Simulation summary

formula	system	method	remark	result
Si–Si bond-breaking reaction in H2O solution between HF and an edge SiH(OH)-Si unit of the H-saturated Si10 cage representing a silicon (100) facet	extra explicit waters: 3, etchant: 1 M, mechanism: associative	ωB97M-V/SMD//B3LYP-D4	this method missed its lab check	Gibbs energy of the reactant complex relative to the separated reactants (25 °C) 17.2 kJ/mol; Gibbs energy of the first intermediate relative to the separated reactants (adduct, 25 °C) 53.7 kJ/mol; Gibbs energy of the second transition state relative to the separated reactants (Si-Si breaks, 25 °C) 66.6 kJ/mol; Gibbs energy of the second intermediate relative to the separated reactants (with the bond broken and a new group on the center, 25 °C) 57.5 kJ/mol; Gibbs energy of the third transition state relative to the separated reactants (2 H transfers, 25 °C) 60.4 kJ/mol; Gibbs energy of the product complex relative to the separated reactants (25 °C) -72.7 kJ/mol
Si–C bond cleavage by aqueous F⁻ in the low-k organosilicate cluster model Si(OH)3-CH3	extra explicit waters: 3, etchant: 1 M, mechanism: associative	ωB97M-V/SMD//B3LYP-D4	this method missed its lab check	Gibbs energy of the reactant complex relative to the separated reactants (25 °C) 5.5 kJ/mol; Gibbs energy of the first transition state relative to the separated reactants (Si-F forms, 25 °C) 55.9 kJ/mol; Gibbs energy of the intermediate relative to the separated reactants (adduct, 25 °C) 49.3 kJ/mol; Gibbs energy of the second transition state relative to the separated reactants (Si-C breaks and H transfer, 25 °C) 158.2 kJ/mol; Gibbs energy of the product complex relative to the separated reactants (25 °C) -60.7 kJ/mol
aqueous cleavage of the Si-N bond of Si(OH)2-NH in the ring Si(OH)2NH(SiH2NH) (a cluster model of silicon nitride) by F⁻	extra explicit waters: 3, etchant: 1 M, mechanism: associative	ωB97M-V/C-PCM//B3LYP-D4	this method missed its lab check	Gibbs energy of the reactant complex relative to the separated reactants (25 °C) 18.2 kJ/mol; Gibbs energy of the first transition state relative to the separated reactants (Si-F forms, 25 °C) 36.3 kJ/mol; Gibbs energy of the intermediate relative to the separated reactants (adduct, 25 °C) 11.7 kJ/mol; Gibbs energy of the second transition state relative to the separated reactants (Si-N breaks and 2 H transfers, 25 °C) 11.5 kJ/mol; Gibbs energy of the product complex relative to the separated reactants (25 °C) -71.3 kJ/mol
HF2⁻ attack in aqueous solution that breaks the Si–Si bond of SiH-Si at a (111)-type corner of a ten-atom silicon cage passivated with hydrogen	extra explicit waters: 3, etchant: 1 M, mechanism: associative	ωB97M-V/C-PCM//B3LYP-D4	this method missed its lab check	Gibbs energy of the reactant complex relative to the separated reactants (25 °C) 38.8 kJ/mol; Gibbs energy of the first transition state relative to the separated reactants (Si-F forms and 2 H transfers, 25 °C) 75.0 kJ/mol; Gibbs energy of the intermediate relative to the separated reactants (adduct, 25 °C) 64.0 kJ/mol; Gibbs energy of the second transition state relative to the separated reactants (Si-Si breaks and H transfer, 25 °C) 118.5 kJ/mol; Gibbs energy of the product complex relative to the separated reactants (25 °C) -35.2 kJ/mol
neutral Si–Ge bond hydrolysis in SiH(GeH3)(OH)–GeH3 (SiGe cluster model) in water	model with 3 extra explicit waters, reacting directly in pure water without forming an adduct	LC-ωPBE-D3(BJ)/SMD//B3LYP-D4	this method missed its lab check	Gibbs energy of the reactant complex relative to the separated reactants (25 °C) 9.8 kJ/mol; Gibbs energy of the first transition state relative to the separated reactants (Si-O forms, Si-Ge breaks and H transfer, 25 °C) 98.1 kJ/mol; Gibbs energy of the intermediate relative to the separated reactants (with the bond broken and a new group on the center, 25 °C) 82.6 kJ/mol; Gibbs energy of the product complex relative to the separated reactants (25 °C) -64.5 kJ/mol
aqueous-phase reaction of HF with Si(OH)3-SiH3 (Si cluster model) that breaks the Si-Si bond	1 further explicit water, etchant at 1 mol/L, associative path	ωB97M-V/C-PCM//B3LYP-D4	this method missed its lab check	Gibbs energy of the reactant complex relative to the separated reactants (25 °C) 19.0 kJ/mol; Gibbs energy of the first transition state relative to the separated reactants (Si-F forms and 2 H transfers, 25 °C) 83.9 kJ/mol; Gibbs energy of the intermediate relative to the separated reactants (adduct, 25 °C) 17.5 kJ/mol; Gibbs energy of the second transition state relative to the separated reactants (Si-Si breaks and H transfer, 25 °C) 110.2 kJ/mol; Gibbs energy of the product complex relative to the separated reactants (25 °C) -116.0 kJ/mol
Ge-Si cleavage by aqueous HF/CH3COOH in a Ge(SiH3)(OH)2-SiH3 cluster representing SiGe	3 extra explicit H2O, [preassociated etchant] = 1 M, associative mechanism	r2SCAN-D4/SMD//B3LYP-D4	this method missed its lab check	Gibbs energy of the reactant complex relative to the separated reactants (25 °C) 14.7 kJ/mol; Gibbs energy of the first transition state relative to the separated reactants (Ge-F forms and 2 H transfers, 25 °C) 67.8 kJ/mol; Gibbs energy of the intermediate relative to the separated reactants (adduct, 25 °C) 35.8 kJ/mol; Gibbs energy of the second transition state relative to the separated reactants (Ge-Si breaks and H transfer, 25 °C) 131.9 kJ/mol; Gibbs energy of the product complex relative to the separated reactants (25 °C) -15.1 kJ/mol
aqueous-phase reaction of HCl with Si(SiH3)F2-SiH3 (Si cluster model) that breaks the Si-Si bond	3 extra explicit H2O, [preassociated etchant] = 1 M, associative mechanism	DLPNO-CCSD(T)/CBS//B3LYP-D4 plus ωB97M-V/SMD solvation	this method missed its lab check	Gibbs energy of the reactant complex relative to the separated reactants (25 °C) 16.6 kJ/mol; Gibbs energy of the intermediate relative to the separated reactants (adduct, 25 °C) 29.0 kJ/mol; Gibbs energy of the second transition state relative to the separated reactants (Si-Si breaks and 2 H transfers, 25 °C) 124.8 kJ/mol; Gibbs energy of the product complex relative to the separated reactants (25 °C) -66.9 kJ/mol
bond-cleaving attack of water, assisted by F⁻, on the Si–N bond of the Si3N4 cluster model Si(NHSiH3)2F-NHSiH3 in the aqueous phase	extra explicit waters: 3, etchant: 1 M, mechanism: associative	ωB97M-V/C-PCM//B3LYP-D4	this method missed its lab check	Gibbs energy of the reactant complex relative to the separated reactants (25 °C) 29.7 kJ/mol; Gibbs energy of the first transition state relative to the separated reactants (Si-O forms and H transfer, 25 °C) 62.7 kJ/mol; Gibbs energy of the first intermediate relative to the separated reactants (adduct, 25 °C) 42.4 kJ/mol; Gibbs energy of the second transition state relative to the separated reactants (2 H transfers, 25 °C) 61.1 kJ/mol; Gibbs energy of the second intermediate relative to the separated reactants (adduct, 25 °C) 25.9 kJ/mol; Gibbs energy of the product complex relative to the separated reactants (25 °C) -4.5 kJ/mol
oxidation of the Si-Si bond in the silicon cluster model Si(SiH3)2(OH)-SiH3 by H2O2 in aqueous solution	1 M etchant, +3 explicit H2O, multi-step oxidation	LC-ωPBE-D3(BJ)/SMD//B3LYP-D4	this method missed its lab check	Gibbs energy of the reactant complex relative to the separated reactants (25 °C) 24.0 kJ/mol; Gibbs energy of the intermediate relative to the separated reactants (adduct, 25 °C) 88.3 kJ/mol; Gibbs energy of the second transition state relative to the separated reactants (Si-O forms, Si-Si breaks, O-O breaks and 3 H transfers, 25 °C) 119.0 kJ/mol; Gibbs energy of the product complex relative to the separated reactants (25 °C) -487.6 kJ/mol
H3PO4-aided Si-N hydrolysis step in aqueous etching of hydrogen-rich nitride or polysilazane (cluster model SiH3-NHSiH3)	extra explicit waters: 3, etchant: 1 M, mechanism: associative	r2SCAN-D4/SMD//B3LYP-D4	this method missed its lab check	Gibbs energy of the reactant complex relative to the separated reactants (25 °C) 31.4 kJ/mol; Gibbs energy of the first transition state relative to the separated reactants (Si-O forms, 25 °C) 51.0 kJ/mol; Gibbs energy of the intermediate relative to the separated reactants (adduct, 25 °C) 26.9 kJ/mol; Gibbs energy of the product complex relative to the separated reactants (25 °C) -23.1 kJ/mol
the aqueous cleavage of the Si-O bond of Si(OSiH3)(OH)2-OSiH3 (a cluster model of SiO2) by HF	1 further explicit water, etchant at 1 mol/L, associative path	DLPNO-CCSD(T)/CBS//B3LYP-D4 plus ωB97M-V/SMD solvation	this method missed its lab check	Gibbs energy of the reactant complex relative to the separated reactants (25 °C) 24.2 kJ/mol; Gibbs energy of the first transition state relative to the separated reactants (Si-F forms and 2 H transfers, 25 °C) 88.5 kJ/mol; Gibbs energy of the first intermediate relative to the separated reactants (adduct, 25 °C) 29.2 kJ/mol; Gibbs energy of the second transition state relative to the separated reactants (2 H transfers, 25 °C) 77.3 kJ/mol; Gibbs energy of the second intermediate relative to the separated reactants (adduct, 25 °C) 45.1 kJ/mol; Gibbs energy of the product complex relative to the separated reactants (25 °C) 12.6 kJ/mol